formula	space group	method	average hole effective mass [m_e]
AlGa₂InSb₄	Pmn2₁, #31	r2SCAN+rVV10, averaged at 300 K	0.31